Simulation summary

According to DFT-r2SCAN, C2CuSSc4 (space group No. 187) has a S 3p electron count per atom (filled states) of 4.8 and a mean energy of the filled sulfur 3p states measured from the Fermi level of -4.23 eV. According to DFT-r2SCAN, Sr3CaRh (space group C2/m) has a Rh 4d electron count per atom (filled states) of 9.1 and a mean energy of the filled rhodium 4d states measured from the Fermi level of -1.75 eV. According to r²SCAN+rVV10, C12H10BrCuN6 (space group No. 2) has a Cu 3d electron count per atom (filled states) of 9.7, an occupied Cu 3d band centre relative to the VBM of -0.86 eV, a C 2p electron count per atom (filled states) of 2.4, an occupied C 2p band centre relative to the VBM of -6.33 eV, a N 2p electron count per atom (filled states) of 3.2 and an occupied N 2p band centre relative to the VBM of -6.06 eV. According to DFT-r2SCAN, Au4Ga2Zr3 (space group No. 12) has a Zr 4d electron count per atom (filled states) of 3.1, a mean energy of the filled zirconium 4d states measured from the Fermi level of -2.44 eV, an Au 5d electron count per atom (filled states) of 9.5, a mean energy of the filled gold 5d states measured from the Fermi level of -5.37 eV, a Ga 4s electron count per atom (filled states) of 1.3 and a mean energy of the filled gallium 4s states measured from the Fermi level of -7.15 eV. At the DFT-r2SCAN level, LuO4Ru (space group No. 14) shows a Lu 5d electron count per atom (filled states) of 1.1, an occupied Lu 5d band centre relative to the VBM of -3.51 eV, a Lu 4f electron count per atom (filled states) of 14, an occupied Lu 4f band centre relative to the VBM of -2.28 eV, a Ru 4d electron count per atom (filled states) of 5.6 and an occupied Ru 4d band centre relative to the VBM of -4.15 eV. According to r²SCAN+rVV10, I6Na2Zr (space group No. 148) has a Zr 4d electron count per atom (filled states) of 2.6, an I 5p electron count per atom (filled states) of 5.4 and an occupied I 5p band centre relative to the VBM of -1.49 eV. At the DFT-r2SCAN level, Ho3SbO3 (space group C2/m) shows an O 2p electron count per atom (filled states) of 4.9 and an occupied O 2p band centre relative to the VBM of -5.71 eV. According to DFT-r2SCAN, Cu3Ge2Pd4 (space group No. 12) has a Ge 4p electron count per atom (filled states) of 2.9 and a mean energy of the filled germanium 4p states measured from the Fermi level of -4.54 eV. According to DFT-r2SCAN, SrCrCuAs2 (space group I-4m2) has a Cr 3d electron count per atom (filled states) of 5.0, a mean energy of the filled chromium 3d states measured from the Fermi level of -2.10 eV, a Cu 3d electron count per atom (filled states) of 9.7, a mean energy of the filled copper 3d states measured from the Fermi level of -3.12 eV, an As 4s electron count per atom (filled states) of 1.7 and a mean energy of the filled arsenic 4s states measured from the Fermi level of -11.30 eV. At the r²SCAN+U level, F4Mn3O2 (space group No. 2) shows a Mn 3d electron count per atom (filled states) of 4.9, an occupied Mn 3d band centre relative to the VBM of -3.52 eV, an O 2p electron count per atom (filled states) of 5.1, an occupied O 2p band centre relative to the VBM of -3.33 eV, a F 2p electron count per atom (filled states) of 5.7 and an occupied F 2p band centre relative to the VBM of -5.41 eV. At the DFT-r2SCAN level, YbAl3AmO7 (space group Cmm2) shows an Yb 5d electron count per atom (filled states) of 0.9, a mean energy of the filled ytterbium 5d states measured from the Fermi level of -5.61 eV, an Yb 4f electron count per atom (filled states) of 13.4, a mean energy of the filled ytterbium 4f states measured from the Fermi level of -0.99 eV, an Al 3p electron count per atom (filled states) of 0.7 and a mean energy of the filled aluminum 3p states measured from the Fermi level of -6.43 eV. According to r²SCAN+rVV10, C12H18F12FeN6Sb2 (space group R-3) has a Fe 3d electron count per atom (filled states) of 6.5, an occupied Fe 3d band centre relative to the VBM of -1.04 eV, a Sb 5s electron count per atom (filled states) of 0.6, an occupied Sb 5s band centre relative to the VBM of -10.12 eV, a Sb 5p electron count per atom (filled states) of 0.8 and an occupied Sb 5p band centre relative to the VBM of -6.98 eV. According to DFT-r2SCAN, Ca2NiIrN2 (space group P42/mnm) has a Ni 3d electron count per atom (filled states) of 8.7, a mean energy of the filled nickel 3d states measured from the Fermi level of -2.10 eV, an Ir 5d electron count per atom (filled states) of 7.7, a mean energy of the filled iridium 5d states measured from the Fermi level of -3.09 eV, a N 2p electron count per atom (filled states) of 4.4 and a mean energy of the filled nitrogen 2p states measured from the Fermi level of -4.89 eV. According to r²SCAN+U+rVV10, F8FeSb2 (space group No. 2) has a Fe 3d electron count per atom (filled states) of 6.1, an occupied Fe 3d band centre relative to the VBM of -3.22 eV, a Sb 5s electron count per atom (filled states) of 1.7, an occupied Sb 5s band centre relative to the VBM of -6.74 eV, a Sb 5p electron count per atom (filled states) of 1.1 and an occupied Sb 5p band centre relative to the VBM of -5.77 eV. According to DFT-r2SCAN, Ba2KO10Ta3 (space group No. 123) has a K 3p electron count per atom (filled states) of 6.0, an occupied K 3p band centre relative to the VBM of -11.95 eV, a Ba 5p electron count per atom (filled states) of 5.9, an occupied Ba 5p band centre relative to the VBM of -10.15 eV, a Ta 5d electron count per atom (filled states) of 2.4 and an occupied Ta 5d band centre relative to the VBM of -3.37 eV. According to DFT-r2SCAN, GeP4 (space group No. 14) has a Ge 4s electron count per atom (filled states) of 1.8, a mean energy of the filled germanium 4s states measured from the Fermi level of -7.73 eV, a Ge 4p electron count per atom (filled states) of 2.1, a mean energy of the filled germanium 4p states measured from the Fermi level of -5.05 eV, a P 3p electron count per atom (filled states) of 3.4 and a mean energy of the filled phosphorus 3p states measured from the Fermi level of -5.30 eV. According to DFT-r2SCAN, CoP2 (space group No. 14) has a Co 3d electron count per atom (filled states) of 7.9, an occupied Co 3d band centre relative to the VBM of -2.33 eV, a P 3p electron count per atom (filled states) of 3.4 and an occupied P 3p band centre relative to the VBM of -4.07 eV. According to r²SCAN+rVV10, Cl9LiRb3Sc2 (space group No. 164) has a Rb 4p electron count per atom (filled states) of 6.0, a mean energy of the filled rubidium 4p states measured from the Fermi level of -12.97 eV, a Sc 3d electron count per atom (filled states) of 1.5, a mean energy of the filled scandium 3d states measured from the Fermi level of -4.68 eV, a Cl 3p electron count per atom (filled states) of 5.6 and a mean energy of the filled chlorine 3p states measured from the Fermi level of -5.81 eV. At the r²SCAN+rVV10 level, PuTe3Tl2 (space group No. 12) shows a Tl 6s electron count per atom (filled states) of 1.9, a mean energy of the filled thallium 6s states measured from the Fermi level of -4.55 eV, a Tl 6p electron count per atom (filled states) of 1.1, a Pu 6d electron count per atom (filled states) of 2.3, a Pu 5f electron count per atom (filled states) of 5.2 and a mean energy of the filled plutonium 5f states measured from the Fermi level of -1.33 eV. At the DFT-r2SCAN level, Co2IrSc4 (space group No. 166) shows a Sc 3d electron count per atom (filled states) of 1.9, a mean energy of the filled scandium 3d states measured from the Fermi level of -1.65 eV, a Co 3d electron count per atom (filled states) of 8.0, a mean energy of the filled cobalt 3d states measured from the Fermi level of -1.45 eV, an Ir 5d electron count per atom (filled states) of 8.1 and a mean energy of the filled iridium 5d states measured from the Fermi level of -2.86 eV. At the r²SCAN+U+rVV10 level, AgBr9Mn2Rb3 (space group No. 164) shows a Br 4p electron count per atom (filled states) of 5.6 and a mean energy of the filled bromine 4p states measured from the Fermi level of -2.23 eV. According to r²SCAN+rVV10, AlKTe2 (space group No. 140) has a K 3p electron count per atom (filled states) of 6.0, an occupied K 3p band centre relative to the VBM of -13.84 eV, an Al 3p electron count per atom (filled states) of 1.8, a Te 5s electron count per atom (filled states) of 1.7, an occupied Te 5s band centre relative to the VBM of -10.30 eV and a Te 5p electron count per atom (filled states) of 4.7. At the DFT-r2SCAN level, Ba3Ga8Sn3 (space group No. 12) shows a Sn 5s electron count per atom (filled states) of 1.4, a mean energy of the filled tin 5s states measured from the Fermi level of -7.26 eV, a Sn 5p electron count per atom (filled states) of 2.8 and a mean energy of the filled tin 5p states measured from the Fermi level of -2.95 eV. At the DFT-r2SCAN level, CuPu2RbS4 (space group No. 63) shows a Rb 4p electron count per atom (filled states) of 6.0, an occupied Rb 4p band centre relative to the VBM of -11.23 eV, a Cu 3d electron count per atom (filled states) of 9.7, an occupied Cu 3d band centre relative to the VBM of -2.35 eV, a Pu 6d electron count per atom (filled states) of 2.0 and a Pu 5f electron count per atom (filled states) of 5.3. According to DFT-r2SCAN, BaGa4Pt (space group No. 63) has a Ba 5p electron count per atom (filled states) of 5.9, a mean energy of the filled barium 5p states measured from the Fermi level of -13.12 eV, a Pt 5d electron count per atom (filled states) of 8.9, a mean energy of the filled platinum 5d states measured from the Fermi level of -3.83 eV, a Ga 4s electron count per atom (filled states) of 1.3 and a mean energy of the filled gallium 4s states measured from the Fermi level of -5.81 eV. According to DFT-r2SCAN, TaCuAu4 (space group P4/mmm) has a Ta 5d electron count per atom (filled states) of 4.1, a mean energy of the filled tantalum 5d states measured from the Fermi level of -2.69 eV, a Cu 3d electron count per atom (filled states) of 9.8, a mean energy of the filled copper 3d states measured from the Fermi level of -2.49 eV, an Au 5d electron count per atom (filled states) of 9.7 and a mean energy of the filled gold 5d states measured from the Fermi level of -4.85 eV. According to DFT-r2SCAN, Al3CaY5 (space group No. 193) has an Y 4d electron count per atom (filled states) of 2.1, a mean energy of the filled yttrium 4d states measured from the Fermi level of -1.41 eV, an Al 3p electron count per atom (filled states) of 2.6 and a mean energy of the filled aluminum 3p states measured from the Fermi level of -1.53 eV. At the DFT-r2SCAN level, In5MgRh6 (space group No. 65) shows a Rh 4d electron count per atom (filled states) of 8.5, a mean energy of the filled rhodium 4d states measured from the Fermi level of -2.51 eV, an In 5s electron count per atom (filled states) of 1.0, a mean energy of the filled indium 5s states measured from the Fermi level of -6.93 eV, an In 5p electron count per atom (filled states) of 2.1 and a mean energy of the filled indium 5p states measured from the Fermi level of -4.08 eV. At the r²SCAN+rVV10 level, C4H7InO5 (space group No. 63) shows an In 5s electron count per atom (filled states) of 0.5, an occupied In 5s band centre relative to the VBM of -6.12 eV, an In 5p electron count per atom (filled states) of 0.8, an occupied In 5p band centre relative to the VBM of -4.74 eV, a H 1s electron count per atom (filled states) of 0.6 and an occupied H 1s band centre relative to the VBM of -3.97 eV. According to DFT-r2SCAN, LaO6TeY (space group No. 163) has a Te 5s electron count per atom (filled states) of 0.7, an occupied Te 5s band centre relative to the VBM of -8.57 eV, a Te 5p electron count per atom (filled states) of 1.2, an occupied Te 5p band centre relative to the VBM of -4.73 eV, an O 2p electron count per atom (filled states) of 4.9 and an occupied O 2p band centre relative to the VBM of -1.75 eV. According to r²SCAN+rVV10, C8H10ClN3O2 (space group P-1) has a N 2p electron count per atom (filled states) of 3.7, an occupied N 2p band centre relative to the VBM of -5.32 eV, a Cl 3p electron count per atom (filled states) of 5.7 and an occupied Cl 3p band centre relative to the VBM of -0.16 eV. At the r²SCAN+rVV10 level, AuO4S (space group No. 61) shows an Au 5d electron count per atom (filled states) of 9.1, an occupied Au 5d band centre relative to the VBM of -2.63 eV, a S 3p electron count per atom (filled states) of 1.3, an occupied S 3p band centre relative to the VBM of -6.35 eV, an O 2p electron count per atom (filled states) of 4.8 and an occupied O 2p band centre relative to the VBM of -3.27 eV.